Calculated properties

With PET-OMAD-S (machine-learned potential), we obtain for AgCu2AsTe4 (I-42m) (+0.8% biaxial strain in the (001) plane) a total energy per atom referenced to zero strain of 0.520 meV atom⁻¹ and a mean biaxial stress (tension positive) of 0.388 GPa.

With PET-MAD-S 1.6 (machine-learned potential), we obtain for orthorhombic V2Al (Cmcm, No. 63) ((010) biaxial strain, ε = +1%) a total energy per atom referenced to zero strain of 1.191 meV atom⁻¹ and a mean biaxial stress (tension positive) of 1.348 GPa.

With DFT-PBEsol, we obtain for InGaAl2O6 (R-3) (-1% uniaxial strain along [0001]) a total energy per atom referenced to zero strain of 0.841 meV atom⁻¹ and a σ (uniaxial, tension positive) of -2.551 GPa.

Calculations on orthorhombic Ga2InAsSb2 (Imm2, No. 44) (uniaxial strain ∥ [001]: +3%) with N12 yield a total energy per atom referenced to zero strain of 4.425 meV atom⁻¹ and a σ (uniaxial, tension positive) of 1.764 GPa.

With bond-order (force field), we obtain for cadmoselite (cadmium selenide) (-1.5% (11-20) biaxial strain, out-of-plane dimension fixed) a total energy per atom referenced to zero strain of 5.000 meV atom⁻¹ and a mean biaxial stress (tension positive) of -2.086 GPa.

With DFT-r2SCAN, we obtain for tetragonal Y2ScInN4 (P4/mmm, No. 123) ((001) biaxial strain, ε = -0.5%) a total energy per atom referenced to zero strain of 0.891 meV atom⁻¹ and a mean biaxial stress (tension positive) of -1.896 GPa.

Calculations on monoclinic ruthenium diselenide (C2/m, No. 12) (+1.2% shear, axes [001] and [010]) with rVV10 yield a total energy per atom referenced to zero strain of 0.571 meV atom⁻¹ and a σ_shear of 0.723 GPa.

With SevenNet-0 (machine-learned potential), we obtain for hexagonal BaTiAs2 (P63/mmc, No. 194) ((0001) biaxial strain, ε = +1.2%) a total energy per atom referenced to zero strain of 1.558 meV atom⁻¹ and a mean biaxial stress (tension positive) of 0.805 GPa.